Simulation summary

## Sr$_4$As$_2$ClBr [P$\bar{1}$], at 3 gigapascals
PBEsol results
atomic volume: 28 A^3/atom

## wurtzite MnTe, under biaxial strain of +1% in the (10$\bar{1}$0) plane
PBEsol results
remark: not the ground state
total magnetic moment per atom: 2.5 μ_B/atom

## InAl$_3$SbAs$_3$ [Pmm2]
PBEsol results
longitudinal sound velocity v$_l$ (polycrystalline): 4.926 km s⁻¹
polycrystalline shear wave velocity: 2.732 km s⁻¹
θ$_D$^el: 307.0 K

## In$_3$Se$_2$S [P3m1], at 1.5 gigapascals
MACE-MPA-0+D3(BJ) (machine-learned potential) results
atomic volume: 28 A^3/atom

## CdZnPbSe4 [I-4], on the lattice of CdZnSnSe4
HSE06 results
average nearest-neighbour interatomic distance: 2.522 Å
average nearest-neighbor distance at the 4-coordinate Pb site: 2.626 Å

## C14 Nb$_2$Co$_3$Si
SOGGA results
atomic volume: 12 A^3/atom

## C4H9PO4Te [Pc]
r²SCAN+rVV10 results
calculated minimum vertical band gap: 3.326 eV

## KAlTe$_2$ [P4$_2$/m], +3% (001) biaxial strain, out-of-plane dimension fixed
PBEsol results
m$_h$* (harmonic average over directions): 0.916 m0
E(ε) − E(0): 2.130 meV atom⁻¹
average in-plane stress (σ$_{xx}$ + σ$_{yy}$)/2 (tensile > 0): 0.330 GPa

## RaSr$_2$PdO$_5$ [Immm], uniaxially strained by -1.6% along [010]
r2SCAN results
atomic volume: 16 A^3/atom

## RuHfK2O6 [Fm-3m]
PBEsol results
remark: doubtful
atomic volume: 12 A^3/atom

## SbPTe [P4/nmm]
rVV10 results
E$_{form}$: 0.3 eV/atom

## PTeSe$_3$ [P2$_1$/m], at 6 gigapascals
MS2 results
remark: doubtful
DOS within ~0.2 eV of E$_F$: 0.377 states/eV per atom

## La$_4$Au$_3$Cu [Pmm2]
PET-OMat-S (machine-learned potential) results
lowest zone-center optical phonon frequency (negative if imaginary): 19.32 cm^-1

## In$_3$GaTe$_2$Se$_2$ [R3m], under biaxial strain of +1.2% in the (0001) plane
r²SCAN+D3(BJ) results
E(ε) − E(0): 2.024 meV atom⁻¹
average in-plane stress (σ$_{xx}$ + σ$_{yy}$)/2 (tensile > 0): 0.878 GPa

## Mg2GeO4 [I-42d], -3% biaxial strain in the (001) plane
HSE06 results
a: 6.891 Å
c-axis length: 6.966 Å
mass per unit volume: 3.720 g/cc
average nearest-neighbour interatomic distance: 1.810 Å
min. Ge–1NN distance: 1.752 Å
longest Ge bond length in the first coordination shell: 1.752 Å
experiment: unstrained Mg2GeO4 (olivine, Pnma): density 4.018 g/cm³ (298 K)

## Mg$_2$Cd$_3$S$_4$Se [I$\bar{4}$m2], in the Mg$_2$Zn$_3$S$_4$Se lattice
PET-OMat-S (machine-learned potential) results
polycrystalline shear modulus in the Voigt-Reuss-Hill approximation: 10.27 GPa
polycrystalline Young's modulus (Hill): 29.75 GPa
stiffness matrix element C11: 116.6 GPa
stiffness matrix element C12: 81.40 GPa
stiffness matrix element C13: 93.74 GPa
stiffness matrix element C33: 103.5 GPa

## Ta$_4$V$_6$GeSi [P$\bar{3}$m1]
WC results
DOS within ~0.4 eV of E$_F$: 1.077 states/eV per atom

## Hf$_5$Zn$_2$Al [I4/mmm]
optB88-vdW results
remark: doubtful: it includes the strain energy of another functional's geometry
E$_{form}$: -0.2 eV/atom

## RbSbTe$_2$ [R3m]
rMGGAC results
calculated band gap: 1.3 eV

## InAlPSb [R3m]
r2SCAN results
E$_{form}$: -0.3 eV/atom

## Rb$_2$Cd$_2$PAs [P3m1]
LDA results
calculated band gap: 0.0 eV

## CsScTe$_2$ [P6$_3$/mmc]
PBEsol results
stiffness matrix element C13: 20.75 GPa
stiffness matrix element C33: 64.29 GPa
stiffness matrix element C44: 21.38 GPa
ν$_H$: 0.258
longitudinal sound velocity v$_l$ (polycrystalline): 3.296 km s⁻¹
polycrystalline shear wave velocity: 1.883 km s⁻¹

## MnCo$_2$Ni$_9$ [P4/mmm], at 4 gigapascals
PBEsol results
atomic volume: 10 A^3/atom

## Nb$_2$CrRu [Fm$\bar{3}$m]
rSCAN results
E$_{form}$: -0.1 eV/atom